Simulation summary

Q: What does r2SCAN-D4//ωB97X-D3(BJ) give for the gas-phase dissociative electron attachment e⁻ + SiH3(Me-amd) → SiH3⁻ + Me-amd (Me-amd: N,N'-dimethylacetamidinato) (remark: not checked against measurements)?
A: The thermochemical threshold energy at 0 K is 2.28 eV.

Q: What does r2SCAN-D4//ωB97X-D3(BJ) give for the polar dissociation of an isolated SeOBr molecule to SeO⁺ and Br⁻ by electron impact (remark: not checked against measurements)?
A: The thermochemical threshold energy at 0 K is 8.81 eV.

Task: estimate the r2SCAN-D4//ωB97X-D3(BJ) result for the gas-phase dissociative ionization e⁻ + Mo(NtBu)Cl2 → MoCl2 + NtBu⁺ (rearranged) + 2 e⁻ (remark: not checked against measurements).
Answer: thermochemical threshold energy at 0 K 10.76 eV

Task: estimate the CCSD(T)//ωB97X-D3(BJ) result for the gas-phase dissociative electron attachment e⁻ + GaMe2(vinyl) → GaMe2 + C2H3⁻ (remark: not checked against measurements).
Answer: thermochemical threshold energy at 0 K 3.01 eV

Task: estimate the ωB97M-V//ωB97X-D3(BJ) result for the gas-phase dissociative electron attachment e⁻ + Co(C2Me2)(CO)(NO) → Co(C2Me2)(CO)⁻ + NO (C2Me2: 2-butyne) (remark: not checked against measurements; spin-contaminated; a ground state's spin is unsure).
Answer: thermochemical threshold energy at 0 K 1.21 eV

Task: estimate the CCSD(T)//ωB97X-D3(BJ) result for the gas-phase dissociative electron attachment e⁻ + PH(tBu) → PH + tBu⁻ (remark: not checked against measurements).
Answer: thermochemical threshold energy at 0 K 2.61 eV

Task: estimate the CCSD(T)//ωB97X-D3(BJ) result for the polar dissociation of an isolated HfH₂Cl₂ molecule to HfHCl₂⁺ and H⁻ by electron impact (remark: not checked against measurements).
Answer: thermochemical threshold energy at 0 K 10.16 eV

Task: estimate the PBE0-D3(BJ)//ωB97X-D3(BJ) result for the gas-phase dissociative ionization e⁻ + ZnMe(NHtBu) → ZnMe⁺ + NHtBu + 2 e⁻ (remark: not checked against measurements).
Answer: thermochemical threshold energy at 0 K 10.51 eV

Q: What does PBE0-D3(BJ)//ωB97X-D3(BJ) give for the gas-phase dissociative electron attachment e⁻ + InH2(NH2) → InH2 + NH2⁻ (remark: not checked against measurements)?
A: The thermochemical threshold energy at 0 K is 2.62 eV.

Task: estimate the PBE0-D3(BJ)//ωB97X-D3(BJ) result for dissociative electron ionisation of an isolated RuOCl₃ molecule into RuCl₃⁺, atomic oxygen and 2 outgoing electrons (remark: not checked against measurements).
Answer: thermochemical threshold energy at 0 K 13.49 eV

Task: estimate the ωB97M-V//ωB97X-D3(BJ) result for the gas-phase ion-pair formation e⁻ + MgH(iPr) → Mg(iPr)⁺ + H⁻ + e⁻ (remark: not checked against measurements).
Answer: thermochemical threshold energy at 0 K 8.46 eV

Task: estimate the r2SCAN-D4//ωB97X-D3(BJ) result for the gas-phase dissociative ionization e⁻ + MoCl3(OtBu) → MoCl2(OtBu)⁺ + Cl + 2 e⁻ (remark: not checked against measurements).
Answer: thermochemical threshold energy at 0 K 11.08 eV